Calculated properties

crystal, symmetry, case, method, result
La3IrIn3Sn2 intermetallic, P-62m, -, GGA-PBEsol, elastic constant C33 130.7 GPa; elastic constant C44 59.58 GPa; Hill-averaged Poisson ratio 0.242
Mg3PdAu5Zn3, Imm2, -, GGA-PBEsol, incompressibility 118 GPa
beryllium mercury sulfide BeHgS2, R3m, "(11-20) facet, film 5.6 angstroms in thickness", MS-PBEl, electron affinity (EA) 3.93 eV
Ir5Rh intermetallic, Amm2, -, HSE, average DOS within approximately ±0.2 eV of the Fermi level 0.958 states/eV per atom